Computed values

| Formula | Space group | Theory | ε′(633 nm) | Im(ε) at 633 nm |
|---|---|---|---|---|
| PtAgBi₆ | R3̄ | r²SCAN+rVV10 | -19 | 22 |
| BaZn3Ga2 | C2/m | r2SCAN | 2.6 | 33 |
| Co₅Ir₄ | I4/mmm | r2SCAN | -17 | 32 |
| Ac₂Sc₂Ge₂C | I4/mmm | r2SCAN | 2.7 | 14 |
| La3RhIn2Al3 | P-62m | r2SCAN | 2.5 | 21 |
| Sc₆SnAs₃P₂ | C2/m | r2SCAN | 8.1 | 13 |
| LaNiSi | P2₁3 | r2SCAN | -4.5 | 25 |
| Sr₂PtAu₂ | C2/m | r2SCAN | 3.6 | 11 |
| Ba₂Ag₂Zn₃ | C2/m | r2SCAN | -7.2 | 10 |
| SrCu₂Ga₃ | P6/mmm | r2SCAN | -12 | 15 |
| YGaSn | I41md | r2SCAN | -3.8 | 18 |
| Sc₆Rh₅Cu | Immm | r2SCAN | -5.5 | 10 |